Calculations on monoclinic AgSbSe₃ (C2/m) with hybrid DFT (HSE06) yield a density of states within about 0.4 eV of the Fermi level of 0.361 states/eV per atom.